DFT results

compound & symmetry & functional & remark & Debye temperature (elastic) [K] \\
\hline
Mg$_{3}$CuS$_{3}$Se & Cm & PBEsol & - & 236.0 \\
MgHgZn$_{2}$Te$_{4}$ & R3m & PBEsol & - & 178.8 \\
ScKTe$_{2}$ & P$\bar{3}$m1 & vdW-DF2 & - & 211.1 \\
Cu$_{2}$HgGeS$_{3}$Te & Cm & PBEsol & - & 247.3 \\
Nb2Ta3 & C2/m & PBEsol & - & 265.9 \\
BaSrCu & I4mm & PBEsol & - & 160.8 \\
ScNiAl & P6$_{3}$/mmc & PBEsol & - & 431.6 \\
NbCuIn$_{2}$ & P4/mmm & PBEsol & - & 345.4 \\
RbNaAg$_{2}$Te$_{2}$ & P$\bar{3}$m1 & PBEsol & - & 175.6 \\
ZnAlPSe & R3m & PBEsol & - & 369.8 \\
La$_{5}$ScIn$_{2}$N$_{2}$ & I4/mmm & PET-OMat-S (machine-learned potential) & - & 289.9 \\
Ni$_{4}$CuAgAl$_{2}$ & Cmmm & EAM (force field) & doubtful: it relaxed to a cell whose proportions differ from the given one's by over 8% & 272.7 \\
Li$_{2}$AcBSe$_{4}$ & I$\bar{4}$2m & PBEsol & - & 274.1 \\
Hg$_{2}$SnSiP$_{4}$ & I$\bar{4}$ & PBEsol & - & 282.6 \\
Ba2CaNbSe6 & C2/m & PBEsol & - & 204.0 \\
Ru$_{2}$CoAl$_{3}$ & Cmmm & HSE06 & - & 603.8 \\
Sn$_{3}$Si$_{2}$ & R3m & GFN1-xTB (tight binding) & - & 227.7 \\
Hf$_{2}$Zr$_{2}$CN$_{3}$ & Pmm2 & PBEsol & - & 595.9 \\
ZrNb$_{2}$Mo & P4/mmm & HSE06 & - & 324.9 \\
Ba$_{2}$AuCu & R3m & PBEsol & - & 116.8 \\
VAs4 & C2/c & PBEsol & - & 372.8 \\
BaCu$_{2}$ & P6/mmm & LDA & - & 228.7 \\
RuNi3 & I4/mmm & PBEsol & - & 502.8 \\
HfNiGa & I4mm & HSE06 & - & 309.9 \\